Simulation summary

Compound, Symmetry, System, Functional, Remark, Result
trirutile-type Ta₂NiO₆(100) surface, -, slab thickness = 9.5 Å, PBEsol+DMFT, -, maximum PM-phase persistent d-shell moment 1.879 Bohr magnetons; largest instantaneous d-shell magnetic moment 1.915 Bohr magnetons
platinum vanadium telluride PtV₂Te₆, No. 12, "nanosheet, N = 2 layers", PBEsol+DMFT, -, maximum PM-phase persistent d-shell moment 1.539 Bohr magnetons; largest instantaneous d-shell magnetic moment 2.329 Bohr magnetons; quasiparticle mass enhancement factor m*/mb 2.595
Fe-Pt compound FePt₃, No. 123, "Zn at the Fe position (ZnFe), 1 in every 8 substituted", PBEsol+DMFT, -, maximum PM-phase persistent d-shell moment 2.870 Bohr magnetons; largest instantaneous d-shell magnetic moment 3.016 Bohr magnetons
manganese gallium germanide MnGaGe, No. 129, "Sn at the Ga position (SnGa), 1 in every 8 substituted", PBEsol+DMFT, -, maximum PM-phase persistent d-shell moment 2.599 Bohr magnetons; largest instantaneous d-shell magnetic moment 3.023 Bohr magnetons
lanthanum iron silicide LaFeSi₂, No. 63, "(001) surface, slab thickness = 8.0 Å", PBEsol+DMFT, -, maximum PM-phase persistent d-shell moment 1.569 Bohr magnetons; largest instantaneous d-shell magnetic moment 2.136 Bohr magnetons; quasiparticle mass enhancement factor m*/mb 3.057
cesium cobalt hydride Cs₃CoH₆, No. 225, "(110) surface, slab thickness = 6.2 Å", PBEsol+DMFT, -, maximum PM-phase persistent d-shell moment 0.024 Bohr magnetons; largest instantaneous d-shell magnetic moment 1.193 Bohr magnetons
tantalum chromium germanide TaCrGe, No. 189, "(10-10) surface, slab thickness = 5.8 Å", PBEsol+DMFT, -, maximum PM-phase persistent d-shell moment 2.455 Bohr magnetons; largest instantaneous d-shell magnetic moment 3.032 Bohr magnetons
Hf-Fe-Al compound Hf₂Fe₃Al, No. 194, "Sc at the Hf position (ScHf), 1 in every 12 substituted", PBEsol+DMFT, -, maximum PM-phase persistent d-shell moment 0.913 Bohr magnetons; largest instantaneous d-shell magnetic moment 1.955 Bohr magnetons
calcium zinc ruthenium oxide Ca₇ZnRu₂O₁₂, No. 155, -, PBEsol+DMFT, -, maximum PM-phase persistent d-shell moment 1.675 Bohr magnetons; largest instantaneous d-shell magnetic moment 2.034 Bohr magnetons
orthorhombic NiSe₂(001) surface, -, slab thickness = 5.4 Å, PBEsol+DMFT, -, maximum PM-phase persistent d-shell moment 0.228 Bohr magnetons; largest instantaneous d-shell magnetic moment 1.090 Bohr magnetons; quasiparticle mass enhancement factor m*/mb 1.486
Mn₂ScYCSi₂(010) surface, No. 8, slab thickness = 3.7 Å, PBEsol+DMFT, -, maximum PM-phase persistent d-shell moment 3.020 Bohr magnetons; largest instantaneous d-shell magnetic moment 3.292 Bohr magnetons
CaNiPN, P4/nmm, "(100) surface, 9.0 Å film", PBEsol+DMFT, -, maximum PM-phase persistent d-shell moment 0.033 Bohr magnetons; largest instantaneous d-shell magnetic moment 0.775 Bohr magnetons; quasiparticle mass enhancement factor m*/mb 1.026
CaPd2GeP, Fmm2, -, PBEsol+DMFT, -, maximum PM-phase persistent d-shell moment 0.013 Bohr magnetons; largest instantaneous d-shell magnetic moment 0.708 Bohr magnetons; quasiparticle mass enhancement factor m*/mb 1.015
Mn-Ir-Co-Ga compound Mn₂IrCo₃Ga₂, No. 115, "neutral Ga-on-Ir antisite defect (GaIr), cell size N_atoms = 32", PBEsol+DMFT, -, maximum PM-phase persistent d-shell moment 3.386 Bohr magnetons; largest instantaneous d-shell magnetic moment 3.579 Bohr magnetons
manganese gallium vanadium selenide Mn₃GaVSe₈, No. 160, "neutral Se vacancy defect (Va_Se) (next to 1 Ga, 2 Mn and 1 V), cell size N_atoms = 26", PBEsol+DMFT, -, maximum PM-phase persistent d-shell moment 3.123 Bohr magnetons; largest instantaneous d-shell magnetic moment 3.383 Bohr magnetons
Fe-Ir compound Fe₃Ir, No. 225, "neutral Fe vacancy defect (VFe) (next to 8 Fe), cell size N_atoms = 32", PBEsol+DMFT, -, maximum PM-phase persistent d-shell moment 2.504 Bohr magnetons; largest instantaneous d-shell magnetic moment 2.766 Bohr magnetons
V-Au-Cu compound VAu₇Cu₈, No. 69, short dopant–dopant distance, PBEsol+DMFT, -, maximum PM-phase persistent d-shell moment 0.700 Bohr magnetons; largest instantaneous d-shell magnetic moment 2.055 Bohr magnetons
Hf-Fe-Pd compound HfFe₄Pd, No. 216, "neutral Hf vacancy defect (VHf), cell size N_atoms = 24", PBEsol+DMFT, -, maximum PM-phase persistent d-shell moment 1.852 Bohr magnetons; largest instantaneous d-shell magnetic moment 2.396 Bohr magnetons
silver chromium titanium selenide Ag₂Cr₂TiSe₆, No. 162, "(10-10) surface, slab thickness = 5.4 Å", PBEsol+DMFT, -, maximum PM-phase persistent d-shell moment 2.258 Bohr magnetons; largest instantaneous d-shell magnetic moment 2.835 Bohr magnetons
MnCO3, P2/c, "neutral C vacancy, 40-atom cell", PBEsol+DMFT, not the ground state, maximum PM-phase persistent d-shell moment 4.874 Bohr magnetons; largest instantaneous d-shell magnetic moment 4.887 Bohr magnetons
Co-Pd-Ni compound Co₂Pd₂Ni₅, -, "thin (100)-oriented layer, thickness t ≈ 10 Å (ordered-cell indices), Mn substitution at the outermost Co sites", PBEsol+DMFT, -, maximum PM-phase persistent d-shell moment 4.147 Bohr magnetons; largest instantaneous d-shell magnetic moment 4.208 Bohr magnetons
indium chromium gallium fluoride InCrGaF₆, No. 5, "neutral native F interstitial (Fᵢ), cell size N_atoms = 27", PBEsol+DMFT, -, maximum PM-phase persistent d-shell moment 3.942 Bohr magnetons; largest instantaneous d-shell magnetic moment 3.967 Bohr magnetons
Mn-Pt-Cu compound MnPtCu₂, No. 139, -, PBEsol+DMFT, -, maximum PM-phase persistent d-shell moment 3.788 Bohr magnetons; largest instantaneous d-shell magnetic moment 3.901 Bohr magnetons
calcium manganese mercury oxide Ca₄MnHgO₆, No. 12, -, PBEsol+DMFT, -, maximum PM-phase persistent d-shell moment 4.840 Bohr magnetons; largest instantaneous d-shell magnetic moment 4.856 Bohr magnetons